Computed values

## tetragonal Cu₂LaRbF₈ (space group I422, No. 97)
r2SCAN+U results
Cu–F nearest-neighbor distance: 1.89 Å
La–F nearest-neighbor distance: 2.43 Å
Rb–F nearest-neighbor distance: 2.78 Å

## tetragonal ErLiF₄ (space group I4₁/a, No. 88)
DFT (r2SCAN) results
Li–F nearest-neighbor distance: 1.88 Å
Er–F nearest-neighbor distance: 2.21 Å

## tetragonal GaInAu₂Y (space group P4/nmm, No. 129)
DFT (r2SCAN) results
Au–Ga nearest-neighbor distance: 2.44 Å
Au–In nearest-neighbor distance: 2.80 Å
Y–Ga nearest-neighbor distance: 3.28 Å

## monoclinic Co₃ZrAs₂ (space group C2/m, No. 12)
DFT (r2SCAN) results
Co–As nearest-neighbor distance: 2.22 Å
Zr–As nearest-neighbor distance: 2.81 Å
Zr–Co nearest-neighbor distance: 2.81 Å

## tetragonal SnPt₂U₂ (space group P4₂/mnm, No. 136)
DFT (r2SCAN) results
shortest Pt–Pt bond length: 2.84 Å
U–Pt nearest-neighbor distance: 2.85 Å
Pt–Sn nearest-neighbor distance: 3.07 Å

## tetragonal Sn₃Pd₁₂Hf (space group P4/mmm, No. 123)
DFT (r2SCAN) results
Hf–Pd nearest-neighbor distance: 2.80 Å
shortest Pd–Pd bond length: 2.80 Å
Pd–Sn nearest-neighbor distance: 2.82 Å

## triclinic In₃La₅S (space group P-1, No. 2)
DFT (r2SCAN) results
La–S nearest-neighbor distance: 2.92 Å
shortest In–In bond length: 3.17 Å
shortest La–La bond length: 3.22 Å

## tetragonal BiPd₉La₂ (space group P4/mmm, No. 123)
DFT (r2SCAN) results
Pd–Bi nearest-neighbor distance: 2.88 Å
shortest Pd–Pd bond length: 2.88 Å
La–Pd nearest-neighbor distance: 2.96 Å

## hexagonal In₂Pt₃Sr (space group P6/mmm, No. 191)
DFT (r2SCAN) results
Pt–In nearest-neighbor distance: 2.72 Å
Sr–In nearest-neighbor distance: 3.36 Å

## tetragonal Zn₃Mg₅ (space group I4/mmm, No. 139)
DFT (r2SCAN) results
Mg–Zn nearest-neighbor distance: 2.81 Å
shortest Mg–Mg bond length: 3.03 Å

## Sc3Ni5Ga6 (space group Pmmn)
DFT (r2SCAN) results
Ni–Ga nearest-neighbor distance: 2.39 Å
shortest Ni–Ni bond length: 2.47 Å
Sc–Ni nearest-neighbor distance: 2.75 Å
Sc–Ga nearest-neighbor distance: 2.77 Å

## triclinic Fe₂AgI₂Br₆ (space group P-1, No. 2)
r2SCAN+U+rVV10 results
Fe–Br nearest-neighbor distance: 2.32 Å
Fe–I nearest-neighbor distance: 2.61 Å
Ag–Br nearest-neighbor distance: 2.75 Å

## cubic InMgScLa (space group F-43m, No. 216)
DFT (r2SCAN) results
La–Mg nearest-neighbor distance: 3.26 Å
Sc–In nearest-neighbor distance: 3.26 Å

## tetragonal Rh₄VMg₃ (space group P4/mmm, No. 123)
DFT (r2SCAN) results
V–Rh nearest-neighbor distance: 2.58 Å
Mg–Rh nearest-neighbor distance: 2.63 Å

## Tl2CeBiSe4 (space group P2/m)
r2SCAN+rVV10 results
Bi–Se nearest-neighbor distance: 2.96 Å
Ce–Se nearest-neighbor distance: 2.97 Å
Tl–Se nearest-neighbor distance: 3.28 Å

## Rb6AuH2Cl3 (space group C2/m)
r2SCAN+rVV10 results
Rb–H nearest-neighbor distance: 3.06 Å
Rb–Cl nearest-neighbor distance: 3.17 Å
Rb–Au nearest-neighbor distance: 3.31 Å

## monoclinic PuLa₂Sr₃N₆ (space group C2/m, No. 12)
DFT (r2SCAN) results
Pu–N nearest-neighbor distance: 2.18 Å
La–N nearest-neighbor distance: 2.53 Å
Sr–N nearest-neighbor distance: 2.61 Å

## Ca3Mg4Au4 (space group Immm)
DFT (r2SCAN) results
Mg–Au nearest-neighbor distance: 2.74 Å
Ca–Au nearest-neighbor distance: 3.14 Å

## tetragonal Ga₄Rh₃MgLa₂ (space group P-4m2, No. 115)
DFT (r2SCAN) results
Rh–Ga nearest-neighbor distance: 2.53 Å
Mg–Ga nearest-neighbor distance: 2.63 Å
La–Rh nearest-neighbor distance: 3.18 Å

## trigonal Ga₂PdNi₃La₂ (space group P3m1, No. 156)
DFT (r2SCAN) results
Ni–Ga nearest-neighbor distance: 2.47 Å
Pd–Ga nearest-neighbor distance: 2.56 Å
La–Ni nearest-neighbor distance: 2.74 Å

## monoclinic AgPd₈Te₂ (space group C2/m, No. 12)
DFT (r2SCAN) results
Pd–Te nearest-neighbor distance: 2.59 Å
Pd–Ag nearest-neighbor distance: 2.76 Å

## triclinic C₃₂H₂₀B₂F₂₀P₂ (space group P-1, No. 2)
r2SCAN+rVV10 results
C–H nearest-neighbor distance: 1.08 Å
C–F nearest-neighbor distance: 1.33 Å
shortest C–C bond length: 1.38 Å
C–B nearest-neighbor distance: 1.62 Å
C–P nearest-neighbor distance: 1.84 Å

## C5H5AuClNO (space group P-1)
r2SCAN+rVV10 results
N–H nearest-neighbor distance: 1.01 Å
H–C nearest-neighbor distance: 1.08 Å
N–C nearest-neighbor distance: 1.31 Å
C–O nearest-neighbor distance: 1.34 Å
shortest C–C bond length: 1.36 Å
Au–C nearest-neighbor distance: 1.97 Å

## MgCrPaO6 (space group C2)
DFT (r2SCAN) results
Cr–O nearest-neighbor distance: 1.75 Å
Mg–O nearest-neighbor distance: 2.03 Å
Pa–O nearest-neighbor distance: 2.03 Å